Calculations on a defect pair of a nitrogen-for-oxygen substitution and a vacant zinc site in InGaZnO4 in P2/m (chemically ordered cations, lowest-energy relaxed structure in each charge state) with DFT-HSE06 (remark: the supercell may bias an open shell's anisotropy; not checked against measurements) yield a lowest principal value of the elastic dipole (positive if it expands the crystal) (charge -2, Fermi level at the valence band top) of -2.3 eV, a middle principal value of the elastic dipole (positive if it expands the crystal) (charge -2, Fermi level at the valence band top) of 5.7 eV and a highest principal value of the elastic dipole (positive if it expands the crystal) (charge -2, Fermi level at the valence band top) of 7.8 eV. Calculations on a defect pair of a germanium-for-aluminum substitution and a vacant aluminum site in AlN (global-minimum configuration found for each charge state) with DFT-r2SCAN (remark: not checked against measurements) yield a lowest principal value of the elastic dipole (positive if it expands the crystal) (charge 0) of 3.6 eV, a middle principal value of the elastic dipole (positive if it expands the crystal) (charge 0) of 3.6 eV and a highest principal value of the elastic dipole (positive if it expands the crystal) (charge 0) of 7.1 eV. Calculations on a defect pair of a substitutional magnesium atom and a lattice vacancy in Cu (at the lowest point of the migration energy curve) with RPBE (remark: the same calculation in PBEsol missed its lab check) yield a lowest principal value of the elastic dipole (positive if it expands the crystal) of -0.4 eV, a middle principal value of the elastic dipole (positive if it expands the crystal) of 2.0 eV and a highest principal value of the elastic dipole (positive if it expands the crystal) of 2.9 eV. Calculations on a vacant lanthanum site in A-type La2O3 (global-minimum configuration found for each charge state) with DD-r2SCAN (remark: not checked against measurements) yield a lowest principal value of the elastic dipole (positive if it expands the crystal) (charge -3, Fermi level at the valence band top) of 4.7 eV, a middle principal value of the elastic dipole (positive if it expands the crystal) (charge -3, Fermi level at the valence band top) of 11.5 eV and a highest principal value of the elastic dipole (positive if it expands the crystal) (charge -3, Fermi level at the valence band top) of 11.5 eV. Calculations on a chromium-for-nickel substitution in B31 NiSi with DFT-PBEsol (remark: not checked against measurements) yield a lowest principal value of the elastic dipole (positive if it expands the crystal) of -0.3 eV, a middle principal value of the elastic dipole (positive if it expands the crystal) of 2.5 eV and a highest principal value of the elastic dipole (positive if it expands the crystal) of 5.2 eV. With RPBE, we obtain for a scandium-for-titanium substitution in C54 TiSi2 in Fddd (remark: not checked against measurements) a lowest principal value of the elastic dipole (positive if it expands the crystal) of 4.7 eV, a middle principal value of the elastic dipole (positive if it expands the crystal) of 5.6 eV and a highest principal value of the elastic dipole (positive if it expands the crystal) of 7.5 eV. With DD-r2SCAN, we obtain for a defect pair of a vacant oxygen site and a vacant tin site in rutile SnO2 in P42/mnm (global-minimum configuration found for each charge state) (remark: the supercell may bias an open shell's anisotropy; not checked against measurements) a lowest principal value of the elastic dipole (positive if it expands the crystal) (charge -1, Fermi level at the valence band top) of -0.3 eV, a middle principal value of the elastic dipole (positive if it expands the crystal) (charge -1, Fermi level at the valence band top) of 2.1 eV and a highest principal value of the elastic dipole (positive if it expands the crystal) (charge -1, Fermi level at the valence band top) of 19.8 eV. Calculations on a vacancy of La in rhombohedral LaAlO3 in R-3c (in its lowest form at each charge) with DD-r2SCAN (remark: rough, as the host's stress is far from linear; the supercell may bias an open shell's anisotropy; not checked against measurements) yield a lowest principal value of the elastic dipole (positive if it expands the crystal) (charge -2, Fermi level at the valence band top) of -6.3 eV, a middle principal value of the elastic dipole (positive if it expands the crystal) (charge -2, Fermi level at the valence band top) of 2.8 eV and a highest principal value of the elastic dipole (positive if it expands the crystal) (charge -2, Fermi level at the valence band top) of 4.9 eV. With RPBE, we obtain for an indium-for-tantalum substitution in θ-TaN (remark: not checked against measurements) a lowest principal value of the elastic dipole (positive if it expands the crystal) of 8.9 eV, a middle principal value of the elastic dipole (positive if it expands the crystal) of 8.9 eV and a highest principal value of the elastic dipole (positive if it expands the crystal) of 13.2 eV. With DFT-HSE06, we obtain for Si on Zr's site in monoclinic ZrO2 in P21/c (in its lowest form at each charge) (remark: the supercell may bias an open shell's anisotropy; not checked against measurements) a lowest principal value of the elastic dipole (positive if it expands the crystal) (charge +1, Fermi level at the valence band top) of -12.1 eV, a middle principal value of the elastic dipole (positive if it expands the crystal) (charge +1, Fermi level at the valence band top) of 7.4 eV and a highest principal value of the elastic dipole (positive if it expands the crystal) (charge +1, Fermi level at the valence band top) of 15.6 eV. With DFT-r2SCAN, we obtain for a defect pair of a vacant aluminum site and a vacant arsenic site in AlAs (global-minimum configuration found for each charge state) (remark: not checked against measurements) a lowest principal value of the elastic dipole (positive if it expands the crystal) (charge 0) of -3.1 eV, a middle principal value of the elastic dipole (positive if it expands the crystal) (charge 0) of 1.7 eV and a highest principal value of the elastic dipole (positive if it expands the crystal) (charge 0) of 1.7 eV. With DFT-r2SCAN, we obtain for a defect pair of a tellurium-for-silicon substitution and a vacant silicon site in 4H-SiC in P63mc (at the lowest point of the migration energy curve) (remark: a rival form or path lies close; the supercell may bias an open shell's anisotropy; not checked against measurements) a lowest principal value of the elastic dipole (positive if it expands the crystal) (charge +1, Fermi level at the valence band top) of -16.3 eV, a middle principal value of the elastic dipole (positive if it expands the crystal) (charge +1, Fermi level at the valence band top) of 2.1 eV and a highest principal value of the elastic dipole (positive if it expands the crystal) (charge +1, Fermi level at the valence band top) of 12.9 eV.